Simulation summary

SnV$_2$S$_5$Te (P3m1), (0001)-plane biaxial strain: +1%
functional: rev-vdW-DF2
total magnetic moment per atom: 0.13 μB/atom

Mg$_4$Pt$_2$PdAu (R$\bar{3}$m)
functional: SOGGA11
mean atomic volume: 16.4 Å³ per atom

CdZnSSe (P63mc)
functional: HSE
mean atomic volume: 24.3 Å³ per atom

Mo$_4$Cr$_3$WMn$_4$Ga$_4$ (P$\bar{4}$3m)
functional: GGA-PBEsol
mean atomic volume: 13.1 Å³ per atom